Calculated properties

Within HSE06, Al4SiC4 (space group P63mc) (+3% [1-100] uniaxial strain, lateral dimensions fixed) is found to have a lowest optical phonon at the zone centre (negative if imaginary) of 84.49 cm⁻¹.

Within LDA, KZn2BSe3Cl2 (space group R32) is found to have a volume of 24.2 Å³/atom.

Sn7Ge3PbSi (space group P3m1) was studied in HSE06, where its volume equals 31.1 Å³/atom.

Ga2SiSe (space group I-42d) ((100) plane strained biaxially by -0.5%) was studied in PBEsol, where its theoretical band gap equals 0.98 eV.

BeZnSe2 (space group Pmn21) was studied in B3LYP, where its theoretical band gap equals 3.84 eV.

Within HSE06, Ag4Pt2GaGe (space group P-6m2) is found to have a density of states within about 0.2 eV of the Fermi level of 0.347 states/eV per atom.

Mn2CoGe (space group F-43m) (-3% biaxial strain in the (001) plane) was studied in r2SCAN (remark: doubtful: the run may have ended in a false, metastable or unconverged electronic or spin state), where its mean Fermi velocity equals 4.190 10⁵ m/s and its largest spin moment on one atom equals 3.796 μB.

Within r2SCAN, LiAgGa2Te4 (space group I-42m) is found to have an energy of formation of -0.52 eV/atom.

Within PBEsol+DMFT, NbAuAl (space group P-6m2) is found to have a largest lasting moment of a d shell in the paramagnet of 0.212 μB, a largest instantaneous moment of a d shell of 1.796 μB and a mass enhancement of the quasiparticles of 1.174.

HfZrGe2O8 (space group Cm) (under an applied pressure of 15 GPa) was studied in r2SCAN, where its longest distance from O to its first shell of neighbours equals 2.142 Å and its change in volume equals -6.618 %.

Within LDA, Nb2MnRu (space group Fm-3m) is found to have a mean Fermi velocity of 3.162 10⁵ m/s.

Within PBEsol, InCuSnS3 (space group P21/m) is found to have a bulk modulus of 48 GPa.